{"compound": "cubic diamond (C)", "system": "indium substitutional, charge +1, spin 1, about C3v symmetry, nucleus: C with 3 C at 1.50 Å and 1 In at 1.88 Å, 3.14 Å from the atom with the most spin", "method": "DD-PBE0 on HSE06 geometries", "isotropic ¹³C hyperfine coupling a [MHz]": -3.91, "axial ¹³C hyperfine coupling b (A∥ = a + 2b) [MHz]": -0.87, "net spin on the atom (in its Voronoi cell) [electrons]": 0.002}
{"compound": "4H-SiC", "system": "vanadium-on-silicon substitution next to an aluminum-on-silicon substitution, 4H polytype, charge -1, spin 1/2, on the hexagonal site of Si and the quasi-cubic site of Si, about Cs symmetry, nucleus: C with 3 Si at 1.87 Å and 1 V at 1.97 Å, 1.97 Å from the atom with the most spin, mean of 2 alike", "method": "r2SCAN on HSE06 geometries", "remark": "in a test radical the isotropic part was over 25% off the all-electron value", "isotropic ¹³C hyperfine coupling a [MHz]": -15.1, "axial ¹³C hyperfine coupling b (A∥ = a + 2b) [MHz]": 0.83}